Pb5Se2Te3 (space group No. 166) / HISS / calculated minimum direct band gap: 1.049 eV
monoclinic Ba2BiSbO6, (010) surface, film 9.0 angstroms in thickness / r²SCAN / calculated minimum direct band gap: 1.084 eV
Hg3Zn2Te5 (space group No. 44), (100) surface, film 6.7 angstroms in thickness / HSE06 / calculated minimum direct band gap: 1.795 eV
LiInS2 (space group Pna21), (100) surface, 10.3 Å film / HISS / calculated minimum direct band gap: 3.273 eV [experiment: bulk LiInS2 (Pna21): band gap 3.57 eV (298 K)]
Mg2GeO4 (magnesium orthogermanate) (space group No. 55), (010) surface, film 18.0 angstroms in thickness / HISS / calculated minimum direct band gap: 6.198 eV [experiment: Mg2GeO4 (spinel, Fd-3m): optical gap 5.1 eV (film, spectroscopic ellipsometry)]
Sr2HgAsSb (space group No. 36), (010) surface, film 16.7 angstroms in thickness / HSE06 / calculated minimum direct band gap: 0.700 eV
C3NH5Br (space group No. 2), isolated sheet, 1 monolayer / HSE06+D3 / calculated minimum direct band gap: 5.016 eV
Na2Cu2ZrS4 (space group C2/m), (010) surface, 3.7 Å film / r²SCAN / calculated minimum direct band gap: 2.350 eV
Ti2GeO6 (space group No. 15) / HSE06 / calculated minimum direct band gap: 5.572 eV
Cd5SSe4 (space group No. 82) / HSE06 / calculated minimum direct band gap: 1.577 eV
K3OBr (space group No. 127), (101) surface, film 10.6 angstroms in thickness / r2SCAN+D4 / calculated minimum direct band gap: 0.810 eV
LiCaBi (space group No. 62) / HSEsol / calculated minimum direct band gap: 0.974 eV
ZrSnS4 (space group No. 8), isolated sheet, 1 monolayer / HSE06+D3 / calculated minimum direct band gap: 1.848 eV
HfTiSe4 (space group No. 74), (110) surface, film 5.2 angstroms in thickness / HISS / calculated minimum direct band gap: 2.140 eV
Ag3AuS2 (space group No. 72), (010) surface, film 19.0 angstroms in thickness / MS1 / calculated minimum direct band gap: 1.615 eV
Sc2Se3 (scandium(III) selenide) (space group No. 166), isolated sheet, 3L / HSE06+D3 / calculated minimum direct band gap: 2.861 eV [experiment: bulk Sc2Se3 (Fddd): band gap 2.13 eV]
Cd2SSe (space group No. 141), (110) surface, film 7.8 angstroms in thickness / HISS / calculated minimum direct band gap: 1.341 eV
scheelite-type barium molybdate (space group No. 88) / r2SCAN+rVV10 / calculated minimum direct band gap: 4.491 eV [experiment: optical gap 4.5 eV (scheelite, powder, ball-milled 5 h at 500 rpm, crystallite size 24 nm, UV-Vis absorption)]
Ge2STe (space group No. 11), (100) surface, film 17.3 angstroms in thickness / HSE06 (remark: doubtful: the cells may differ in a second way, such as a distortion that only some of them made, so their differences needn't come from the stated change) / calculated minimum direct band gap: 1.311 eV
Sc3Ga2N5 (space group Immm), (010) surface, 6.7 Å film / HSE06 / calculated minimum direct band gap: 1.984 eV
In2SnO5 (space group No. 63), (001) surface, film 15.7 angstroms in thickness / SG4 / calculated minimum direct band gap: 1.419 eV
LiBeAs (space group No. 186), (11-20) surface, film 5.8 angstroms in thickness / EV93 / calculated minimum direct band gap: 1.085 eV
InGaP2 (space group No. 8) / PBEsol / calculated minimum direct band gap: 0.984 eV [experiment: Ga0.5In0.5P (alloy, F-43m): band gap 1.9 eV (298 K, direct, random alloy (disordered Ga/In))]
BaGeP2 (space group I-42d), (110) surface, 15.2 Å film / HSE06 / calculated minimum direct band gap: 1.965 eV